DFT results

HfN (space group No. 225), in shear on (110) along [1-10], other stresses relaxed by DFT-r2SCAN (remark: past the first instability in r2SCAN) -> minimum Hf–N distance at maximum stress among atoms that are neighbors in the unstrained crystal 2.15 Å, longest Hf-N distance at maximum stress among pairs that are neighbours in the undeformed lattice 2.51 Å